Computed values

According to DFT (PBEsol), rutile TiO2 with 4 Sb for Ti and 1 Ti vacancy in 12 formula units (lowest arrangement found, stress-free, space group Pmm2, the ideal rutile cell's axes a ≤ b) (remark: not checked against measurements; the rutile cell can't hold a distortion that may lower it; the cell is polar, so this may be a frozen ferroelectric's response; its symmetry isn't settled; undoped rutile TiO2 comes out much too soft; includes local shifts around the defects) has an ionic polarization P_ion (nominal charges) of 8.3 μC/cm².

According to r²SCAN+rVV10, 8-formula-unit perovskite SrZrO3 supercell with 1 Bi_Sr and 1 K_Sr (stress-free P1 cell, most stable ordering found, pseudocubic frame with a ≤ b ≤ c) (remark: not checked against measurements; functionals give different space groups; the cell is polar, so this may be a frozen ferroelectric's response; includes local shifts around the defects) has an ionic polarization P_ion (nominal charges) of 9.0 μC/cm².